Calculated properties

| Crystal | Symmetry | Case | Method | Remark | Result |
|---|---|---|---|---|---|
| amorphous In-Zn oxide (In:Zn = 1:2) | - | Zn atom (bonded to 4 O; to 5 O without the defect; 3.75 Å from the defect) at an O vacancy holding one H (charge -1; as H on metal; the missing O was bonded to 1 In and 3 Zn; nearest metals In at 1.9 Å, Zn at 1.9 Å, Zn at 2.3 Å, Zn at 2.4 Å and Zn at 3.6 Å) | LAK on r2SCAN geometries | such values missed their lab check; a learned potential made the glass; it may ionize in a larger cell; metals trap two of the electrons, and in HSE06 such forms are almost never as stable as charge +1 | ⁶⁷Zn NQCC (C_Q) 34.9 MHz |
| gaseous SiH3I | - | p = 10 Pa, p(N2) = 100 Pa | unimolecular rate theory on ωB97M(2)//PBE0-D3(BJ) | the same calculation in ωB97M-V missed its lab check on main-group rates | base-10 logarithm of the total one-step unimolecular dissociation rate in s⁻¹ at 100 °C -22.9; base-10 logarithm of the total one-step unimolecular dissociation rate in s⁻¹ at 200 °C -15.5; base-10 logarithm of the total one-step unimolecular dissociation rate in s⁻¹ at 300 °C -10.6; base-10 logarithm of the total one-step unimolecular dissociation rate in s⁻¹ at 400 °C -7.3; decomposition temperature at a total one-step unimolecular rate of 0.01 s⁻¹ 670 °C |
| WSi2 | I4/mmm | free-standing 0.45 nm thick (110) film, 2 atomic layers, 300 K, current along [1-10] | PBEsol on rescaled r2SCAN geometries | not checked against measurements | ballistic conductance per unit width 4.58 G₀/nm; Sharvin conductance per unit area 0.782 ×10¹⁵ S/m²; area-normalized ballistic conductance relative to bulk 5.68; conductivity normalised by its bulk value at the same constant τ 2.58 |
| α-cristobalite SiO2(101) surface with 4.9 single silanol groups per nm² | - | loss peak (mostly the O-H stretch of weakly hydrogen-bonded OH bonded to Si; the higher in wavenumber of 2 such) in the infrared difference spectrum (after less before, reacting groups only, field normal to the surface, 20 cm-1 line width) of the step O-HfCl3* + NH3 → O-HfCl2(NH2)* + HCl (earlier: HfCl4 binds at O-H and loses Cl as HCl), 1.6 nm² surface cell | r2SCAN+rVV10 | not checked against measurements; the product may have lower forms | magnitude of the negative IR difference peak per cell, as the intensity of one line of equal height 2.7 km/mol |
| the gas-phase dissociative ionization e⁻ + MoMeCl3 → MoCl3 + CH3⁺ + 2 e⁻ | - | - | CCSD(T)//ωB97X-D3(BJ) | not checked against measurements | thermochemical threshold at 0 K 12.05 eV |
| baddeleyite (zirconia) | - | nearest-neighbor N(O)–Ga(Zr) pair, charge +2, at a 3-fold site of O, C1 symmetry, local vibrational mode: the only one | HSE06 at r2SCAN's lattice | its lab check passed, but had no case like this | harmonic wavenumber ν̃ 1047 cm^-1 |
| F-covered Si(100) at 16.9 F atoms/nm², starting from the clean p(2×2) buckled-dimer surface | - | removal of one surface atom as SiF3(g), 1.18 nm² supercell | rev-vdW-DF2//r2SCAN+rVV10 | not checked against measurements; a rebuilt layer, which a real surface needn't reach; an upper bound | removal energy at the easiest site found, with any ligands taken from the surface 2.66 eV |
| Ga2 Li1 Pd1 | Fm-3m | geometry optimized at the r²SCAN level | DFT-HSE06 | - | ballistic conductance per unit area across the (001) plane 0.626 ×10¹⁵ S/m²; ballistic conductance per unit area across the (110) plane 0.642 ×10¹⁵ S/m²; ballistic conductance per unit area across the (111) plane 0.670 ×10¹⁵ S/m² |
| the reaction H2O* + Cl* → HCl* + OH* on W(110) | - | - | r2SCAN+rVV10//rev-vdW-DF2 | not checked against measurements | ΔEr (each adsorbed species calculated separately) 1.11 eV |
| clean Ru(0001) | - | surface Ru atom (bonded to 9 Ru, and to C and O of the adsorbate; 0.1 Å above the adsorbate-free surface's top heavy atom) beside intact adsorbed butanal, adsorbed at an areal density of 0.99/nm² | PBEsol ΔSCF on r2SCAN+rVV10 geometries | its lab check passed, but had no case like this | Fermi-referenced Ru 3d5/2 XPS binding energy calibrated to a single measured peak 279.80 eV; Ru 3d5/2 CLS relative to the substrate component -0.19 eV |
| vanadium disilicide | P6222 | 0.2 at.% V-rich | r2SCAN + transition-state theory with r2SCAN vibrations | this method missed its lab check on diffusion in compounds; leaves out a mechanism that could be faster; a lower path may exist | Ea(Si, ⊥ c, 300 °C) for net transport, non-tracer 2.09 eV; base-10 logarithm of the in-plane (basal) diffusion coefficient of Si for net transport rather than tracer motion, in cm²/s, at 100 °C -30.7; base-10 logarithm of the in-plane (basal) diffusion coefficient of Si for net transport rather than tracer motion, in cm²/s, at 300 °C -20.9; base-10 logarithm of the in-plane (basal) diffusion coefficient of Si for net transport rather than tracer motion, in cm²/s, at 400 °C -18.1; in-plane (basal) D0 for net mass transport of Si, non-tracer 0.003 cm²/s; basal-plane activation volume ΔV* of the net-transport diffusion coefficient of Si (not the tracer coefficient) 0.94 atomic volumes |
| the reaction CCN* → CN* + C* on Si-terminated tetragonal MoSi2(112) | - | - | harmonic transition-state theory on optB88-vdW//rev-vdW-DF2 | the same calculation in rev-vdW-DF2 missed its lab check on barriers; the surface itself rearranges | log10 of the reverse reaction rate per site in s⁻¹ at unit coverages and 300 °C 4.7 |
| rock salt Al0.67Sc0.33N with O on 12.5% of the anion sites and compensating vacancies on 4.17% of the cation sites | - | stress-free, one quasi-random Al30Sc16N42O6 cell | HSE06 on r2SCAN+rVV10 geometries | not checked against measurements | E_VBM − E_VBM(wurtzite), aligned at the anions 0.76 eV; CBO with respect to the wurtzite phase (anion-aligned, positive if higher than in wurtzite) -0.95 eV |
| gas-phase dissociative electron attachment e⁻ + IrCp(C4H6) → Ir(C4H6) + Cp⁻ | - | ligand: butadiene | ωB97M-V//ωB97X-D3(BJ) | not checked against measurements | thermochemical threshold at 0 K 3.76 eV |
| amorphous InGaZnO4 bearing 6.9 OH groups per square nanometer | - | Ga atom (bonded to 3 Cl, and to O of the surface) of intact adsorbed GaCl3, adsorbed at an areal density of 0.86/nm² | PBEsol ΔSCF on r2SCAN+rVV10 geometries | its lab check passed, but had no case like this; one small patch, and a learned potential made the glass; the surface is metastable, as it has a lower form; its calibration, in a metal, may not carry over; at best metastable, as a reacted form is lower | Ga 2p3/2 core ionization energy (relative to the vacuum level of the surface with no adsorbate, calibrated using one experimental peak) 1123.39 eV |
| gas-phase ion-pair formation e⁻ + WMe4 → WMe3⁺ + CH3⁻ + e⁻ | - | - | ωB97M-V//ωB97X-D3(BJ) | not checked against measurements; a ground state's spin is unsure | thermochemical threshold at 0 K 9.87 eV |